DFT results

PBEsol+DMFT gives Ta$_2$CrFe in Pm-3m a long-time d-shell moment in the paramagnet (maximum over sites) of 0.423 μB, a largest unscreened (instantaneous) d-shell local moment of 1.845 μB and a quasiparticle mass renormalization of 1.381.

PBEsol+DMFT gives a Ni atom occupying a Hg lattice site ($\mathrm{Ni_{Hg}}$) in coloradoite (HgTe) (sublattice concentration 1/16) a long-time d-shell moment in the paramagnet (maximum over sites) of 0.671 μB and a largest unscreened (instantaneous) d-shell local moment of 1.035 μB.

PBEsol+DMFT gives a nanosheet of TiCl$_2$ in R3m (number of layers: 1) a long-time d-shell moment in the paramagnet (maximum over sites) of 0.057 μB and a largest unscreened (instantaneous) d-shell local moment of 1.554 μB.

PBEsol+DMFT gives ZrW$_2$Cr$_2$MoN$_6$ in P312 a long-time d-shell moment in the paramagnet (maximum over sites) of 0.492 μB, a largest unscreened (instantaneous) d-shell local moment of 1.906 μB and a quasiparticle mass renormalization of 1.305.

PBEsol+DMFT gives a Co atom occupying a Ni lattice site ($\mathrm{Co_{Ni}}$) (site 1 of 2) in CsNiF$_3$ in R3m (sublattice concentration 1/6) a long-time d-shell moment in the paramagnet (maximum over sites) of 2.919 μB and a largest unscreened (instantaneous) d-shell local moment of 2.932 μB.

PBEsol+DMFT gives H$_2$CuFe$_2$As$_2$O$_{10}$ in P-1 (remark: not the ground state) a long-time d-shell moment in the paramagnet (maximum over sites) of 4.718 μB and a largest unscreened (instantaneous) d-shell local moment of 4.745 μB.

PBEsol+DMFT gives neutral interstitial O ($\mathrm{O_{i}}$) in Cs$_2$LiCrI$_6$ in P-3m1 (simulation box of 30 atoms) a long-time d-shell moment in the paramagnet (maximum over sites) of 3.649 μB and a largest unscreened (instantaneous) d-shell local moment of 3.814 μB.

PBEsol+DMFT gives a La atom occupying a Nb lattice site ($\mathrm{La_{Nb}}$) in C15 NbCo$_2$ (sublattice concentration 1/8) a long-time d-shell moment in the paramagnet (maximum over sites) of 0.249 μB and a largest unscreened (instantaneous) d-shell local moment of 1.761 μB.

PBEsol+DMFT predicts that Pd$_3$NiSe$_4$ in P4$_2$/m has a long-time d-shell moment in the paramagnet (maximum over sites) of 0.321 μB and a largest unscreened (instantaneous) d-shell local moment of 1.020 μB.

PBEsol+DMFT predicts that FeO in Fm-3m has a long-time d-shell moment in the paramagnet (maximum over sites) of 3.845 μB and a largest unscreened (instantaneous) d-shell local moment of 3.865 μB.

PBEsol+DMFT gives a (110) film of CoGaGe (about 10 Å thick (on the ordered crystal's own axes), with Mn for the outermost Co) a long-time d-shell moment in the paramagnet (maximum over sites) of 3.187 μB and a largest unscreened (instantaneous) d-shell local moment of 3.387 μB.

PBEsol+DMFT predicts that the (110) face of Sc$_3$RhGa$_2$ in P4/mmm (9.3 Å thick layer) has a long-time d-shell moment in the paramagnet (maximum over sites) of 0.043 μB, a largest unscreened (instantaneous) d-shell local moment of 1.211 μB and a quasiparticle mass renormalization of 1.008.

PBEsol+DMFT predicts that the (10-11) face of MnPt$_2$Sn$_4$ in R-3m (11.1 Å thick layer) has a long-time d-shell moment in the paramagnet (maximum over sites) of 3.772 μB and a largest unscreened (instantaneous) d-shell local moment of 3.869 μB.

PBEsol+DMFT predicts that Rh substituting for In in orthorhombic InS in Pnnm (25% Rh) has a long-time d-shell moment in the paramagnet (maximum over sites) of 0.121 μB and a largest unscreened (instantaneous) d-shell local moment of 1.228 μB.

PBEsol+DMFT gives a Sr atom occupying a Ca lattice site ($\mathrm{Sr_{Ca}}$) in CaMnF$_6$ in P312 (sublattice concentration 1/6) a long-time d-shell moment in the paramagnet (maximum over sites) of 2.945 μB and a largest unscreened (instantaneous) d-shell local moment of 3.096 μB.

PBEsol+DMFT predicts that RhGaSb in F-43m has a long-time d-shell moment in the paramagnet (maximum over sites) of 0.000 μB, a largest unscreened (instantaneous) d-shell local moment of 1.120 μB and a quasiparticle mass renormalization of 1.032.

PBEsol+DMFT predicts that the (110) surface of Mn3Fe4 in C2/m (7.6 Å film) has a long-time d-shell moment in the paramagnet (maximum over sites) of 2.566 μB and a largest unscreened (instantaneous) d-shell local moment of 3.056 μB.

PBEsol+DMFT gives AgCrTe$_2$ in R-3m a long-time d-shell moment in the paramagnet (maximum over sites) of 3.399 μB and a largest unscreened (instantaneous) d-shell local moment of 3.603 μB.

PBEsol+DMFT predicts that TiCu$_2$Ag$_6$ in Immm has a long-time d-shell moment in the paramagnet (maximum over sites) of 0.964 μB, a largest unscreened (instantaneous) d-shell local moment of 1.863 μB and a quasiparticle mass renormalization of 1.528.

PBEsol+DMFT gives Ir$_2$CoAl$_3$ in P4/mmm a long-time d-shell moment in the paramagnet (maximum over sites) of 0.253 μB and a largest unscreened (instantaneous) d-shell local moment of 1.346 μB.

PBEsol+DMFT predicts that Ti substituting for Ga (site 1 of 3) in Ga7AlAs8 in Fmm2 (1 in 21) has a long-time d-shell moment in the paramagnet (maximum over sites) of 1.012 μB and a largest unscreened (instantaneous) d-shell local moment of 1.616 μB.

PBEsol+DMFT predicts that Ti$_2$MnCo$_6$As$_6$ in R-3 has a long-time d-shell moment in the paramagnet (maximum over sites) of 3.820 μB and a largest unscreened (instantaneous) d-shell local moment of 3.923 μB.

PBEsol+DMFT gives Cs2AuMnBr6 in I4/mmm a long-time d-shell moment in the paramagnet (maximum over sites) of 4.368 μB and a largest unscreened (instantaneous) d-shell local moment of 4.443 μB.

PBEsol+DMFT gives a Cd atom occupying an In lattice site ($\mathrm{Cd_{In}}$) (site 1 of 2) in CrAu$_{12}$In$_3$ in P4/mmm (sublattice concentration 1/6) a long-time d-shell moment in the paramagnet (maximum over sites) of 4.524 μB and a largest unscreened (instantaneous) d-shell local moment of 4.581 μB.

PBEsol+DMFT gives Ga substituting for Sn in CrRu2Sn in R-3m (1 in 8) a long-time d-shell moment in the paramagnet (maximum over sites) of 2.715 μB and a largest unscreened (instantaneous) d-shell local moment of 3.102 μB.

PBEsol+DMFT gives Ni substituting for Mn in MnFe4B2P in Fmmm (1 in 4) a long-time d-shell moment in the paramagnet (maximum over sites) of 1.556 μB and a largest unscreened (instantaneous) d-shell local moment of 2.364 μB.

PBEsol+DMFT predicts that a neutral Cd monovacancy ($\mathrm{V_{Cd}}$) in CdPd$_3$O$_4$ in Pm-3n (simulation box of 32 atoms) has a long-time d-shell moment in the paramagnet (maximum over sites) of 0.107 μB and a largest unscreened (instantaneous) d-shell local moment of 0.963 μB.

PBEsol+DMFT predicts that a neutral Ge monovacancy ($\mathrm{V_{Ge}}$) in CoGeTe in Pbca (simulation box of 24 atoms) has a long-time d-shell moment in the paramagnet (maximum over sites) of 0.921 μB and a largest unscreened (instantaneous) d-shell local moment of 1.570 μB.

PBEsol+DMFT gives a neutral Ge-on-Rh antisite ($\mathrm{Ge_{Rh}}$) in Rh$_2$NiGe in Fm-3m (simulation box of 32 atoms) a long-time d-shell moment in the paramagnet (maximum over sites) of 0.469 μB and a largest unscreened (instantaneous) d-shell local moment of 1.193 μB.

PBEsol+DMFT gives TiMo$_2$NbS$_8$ in Imm2 a long-time d-shell moment in the paramagnet (maximum over sites) of 0.264 μB and a largest unscreened (instantaneous) d-shell local moment of 1.739 μB.

PBEsol+DMFT gives a (100) film of Ti2Pd2In (about 11 Å thick (on the ordered crystal's own axes)) a long-time d-shell moment in the paramagnet (maximum over sites) of 0.643 μB, a largest unscreened (instantaneous) d-shell local moment of 1.736 μB and a quasiparticle mass renormalization of 1.361.

PBEsol+DMFT gives N substituting for O (2-fold site) in NiV2O6 in Amm2 (16.7% N) a long-time d-shell moment in the paramagnet (maximum over sites) of 1.802 μB and a largest unscreened (instantaneous) d-shell local moment of 1.931 μB.